Computed values

compound & space group & theory & result \\
\hline
epsilon-Ag2V4O11 & C2/m & hybrid DFT (HSE06) & ε$_{inf}$ 5.06; lowest optical phonon frequency ω$_{opt}$(Γ) 49 cm-1; highest optical phonon frequency for q → 0 including the nonanalytic term 1076 cm-1 \\
GdBiO3 & R-3 & HSE06, on the structure from r2SCAN & ε$_{inf}$ 4.71 \\
Ge$_3$Sb$_2$O$_9$ & P6$_3$/m & DFT (r2SCAN) & ε$_{inf}$ 3.55 \\
Ba$_2$LaSbO$_6$ & R-3 & hybrid DFT (HSE06) & ε$_{inf}$ 3.84; lowest optical phonon frequency ω$_{opt}$(Γ) 37 cm-1; highest optical phonon frequency for q → 0 including the nonanalytic term 734 cm-1 \\
mullite-type Bi$_2$Al$_4$O$_9$ & - & DFT (r2SCAN) & ε$_{inf}$ 3.95; lowest optical phonon frequency ω$_{opt}$(Γ) 62 cm-1; highest optical phonon frequency for q → 0 including the nonanalytic term 948 cm-1; average frequency of the IR-active modes 188 cm-1 \\
spessartine (Mn$_3$Al$_2$Si$_3$O$_{12}$) & - & HSE06, on the structure from r2SCAN+U & ε$_{inf}$ 3.23 \\
Cd2V2O7 & C2/m & hybrid DFT (HSE06) & ε$_{inf}$ 3.88; lowest optical phonon frequency ω$_{opt}$(Γ) 78 cm-1; highest optical phonon frequency for q → 0 including the nonanalytic term 1015 cm-1 \\
InGa$_2$AlO$_6$ & C2/c & DFT (r2SCAN) & ε$_{inf}$ 3.66; lowest optical phonon frequency ω$_{opt}$(Γ) 82 cm-1; highest optical phonon frequency for q → 0 including the nonanalytic term 812 cm-1 \\